DFT results

RPBE predicts that Be (space group P6₃/mmc) (remark: doubtful) has an electronic DOS in a window of about ±0.2 eV centered on the Fermi energy of 0.049 states/eV per atom. r2SCAN+D3(BJ) gives CuLiF₂ (space group P4/mmm) (remark: doubtful) an electronic DOS in a window of about ±0.2 eV centered on the Fermi energy of 0.104 states/eV per atom.